Computed values

compound	space group	system	method	remark	result
TbMoO4Cl	C2/m, #12	-	r²SCAN	-	terbium phonon band centre 127 cm⁻¹; molybdenum phonon band centre 305 cm⁻¹; oxygen phonon band centre 431 cm⁻¹; chlorine phonon band centre 165 cm⁻¹
pyrochlore ytterbium digermanate	-	at a temperature of 300 K	r²SCAN	-	3rd-order/2nd-order force ratio in percent for thermal displacements with classical statistics 12; 100 × τ_4ph⁻¹/τ_total⁻¹ for heat-carrying modes 6; coherence contribution to lattice thermal conductivity in percent 8
V2MoO8	C2/m	holes	r2SCAN + spin-orbit coupling	The undoped crystal's own electrons and holes change the coefficient by 10 μV/K or more up to 10²⁰ per cm³ at 300 K, up to 10²¹ at 600 K and up to 10²¹ at 900 K, and the second set's often at heavier doping and lower temperature too. Those values, of which some even have their sign reversed, hang on the gap, and on giving electrons and holes the same relaxation time. r2SCAN usually makes a gap too narrow. HSE06 gives these bands a gap of 0.82 eV	Seebeck coefficient at 600 K and a carrier concentration of 1e+18 cm⁻³ -106 uV/K; Seebeck coefficient at 600 K and a carrier concentration of 1e+19 cm⁻³ -102 uV/K; Seebeck coefficient at 600 K and a carrier concentration of 1e+20 cm⁻³ -4 uV/K; Seebeck coefficient at 600 K and a carrier concentration of 1e+21 cm⁻³ 184 uV/K
PdP3O9	P-1, #2	-	r²SCAN	-	cv at 298 K 0.585 J g⁻¹ K⁻¹
BaZn2Si2O7	Cmcm, #63	n-type carriers	HSE06 + spin-orbit coupling	-	maximum power factor divided by relaxation time at room temperature 2.7 ×10¹⁰ W/(m K² s); maximum power factor divided by relaxation time at 600 K 7.5 ×10¹⁰ W/(m K² s); maximum power factor divided by relaxation time at 900 K 14 ×10¹⁰ W/(m K² s)
AsP3	Cm, #8	-	r2SCAN + spin-orbit coupling	The undoped crystal's own electrons and holes change the coefficient by 10 μV/K or more up to 10¹⁹ per cm³ at 300 K, up to 10²⁰ at 600 K and up to 10²⁰ at 900 K, and the second set's often at heavier doping and lower temperature too. Those values, of which some even have their sign reversed, hang on the gap, and on giving electrons and holes the same relaxation time. r2SCAN usually makes a gap too narrow. HSE06 gives these bands a gap of 0.55 eV	undoped Seebeck coefficient along the third-best conducting direction at room temperature -410 uV/K; undoped Seebeck coefficient along the third-best conducting direction at 600 K -299 uV/K; undoped Seebeck coefficient along the third-best conducting direction at 900 K -253 uV/K
LaAg5F8 (lanthanum silver fluoride)	I-4m2, #119	n-type carriers	HSE06 + spin-orbit coupling	-	Seebeck coefficient at room temperature and a carrier concentration of 1e+18 cm⁻³ -416 uV/K; Seebeck coefficient at room temperature and a carrier concentration of 1e+19 cm⁻³ -224 uV/K; Seebeck coefficient at room temperature and a carrier concentration of 1e+20 cm⁻³ -74 uV/K
Nb3O7F	Cm, #8	at a temperature of 600 K	r²SCAN	-	phonon frequency below which 50% of the heat is carried 108 cm⁻¹; phonon frequency below which 90% of the heat is carried 795 cm⁻¹
Mg3CdO4 (magnesium cadmium oxide)	Pmmm, #47	n-type carriers	HSE06 + spin-orbit coupling	-	Seebeck coefficient at 600 K and a carrier concentration of 1e+18 cm⁻³ -434 uV/K; Seebeck coefficient at 600 K and a carrier concentration of 1e+19 cm⁻³ -242 uV/K; Seebeck coefficient at 600 K and a carrier concentration of 1e+20 cm⁻³ -86 uV/K
Sr4BiSbO	I4mm, #107	-	r2SCAN + spin-orbit coupling	The undoped crystal's own electrons and holes change the coefficient by 10 μV/K or more up to 10¹⁸ per cm³ at 900 K, and the second set's often at heavier doping and lower temperature too. Those values hang on the gap, and on giving electrons and holes the same relaxation time. r2SCAN usually makes a gap too narrow. HSE06 gives these bands a gap of 1.11 eV	relaxation-time-normalized electrical conductivity of the undoped crystal parallel to the a axis at 600 K 0.00041 ×10¹⁸ per Ω m s; relaxation-time-normalized electrical conductivity of the undoped crystal parallel to the a axis at 900 K 0.017 ×10¹⁸ per Ω m s; intrinsic σ/τ along c at 600 K 7.9e-05 ×10¹⁸ per Ω m s; intrinsic σ/τ along c at 900 K 0.0036 ×10¹⁸ per Ω m s
SrS3	P-421m	electrons	r2SCAN + spin-orbit coupling	-	Seebeck coefficient at 900 K and a carrier concentration of 1e+18 cm⁻³ -734 uV/K; Seebeck coefficient at 900 K and a carrier concentration of 1e+19 cm⁻³ -536 uV/K; Seebeck coefficient at 900 K and a carrier concentration of 1e+20 cm⁻³ -342 uV/K; Seebeck coefficient at 900 K and a carrier concentration of 1e+21 cm⁻³ -164 uV/K
YAgSe2 (yttrium silver selenide)	P212121, #19	at a temperature of 300 K	r²SCAN	-	phonon thermal conductivity in the a direction inside one 100 nm grain 0.70 W/(m·K); intragrain lattice thermal conductivity along b for a grain size of 100 nm 0.64 W/(m·K); lattice thermal conductivity along the c axis within a single 100 nm grain 0.78 W/(m·K)
Cu2HgGeSeS3	Cm	-	r²SCAN	-	percentage change in lattice constant a for a volume change of 1% 0.30; axial strain εb (%) at a volume strain of 1% 0.33; axial strain εc (%) at a volume strain of 1% 0.34
W2MoTe6	P-6m2	-	r2SCAN+rVV10	-	calculated Eg (direct) 0.98 eV; calculated Eg^SOC 0.67 eV
YNi6Si4 (yttrium nickel silicide)	P-6m2, #187	-	r²SCAN	-	energy of the highest-frequency phonon mode 52 meV
SbTeSe	C2/m	-	HSE06 + spin-orbit coupling	-	undoped Seebeck coefficient along the third-best conducting direction at room temperature 133 uV/K; undoped Seebeck coefficient along the third-best conducting direction at 600 K 252 uV/K; undoped Seebeck coefficient along the third-best conducting direction at 900 K 194 uV/K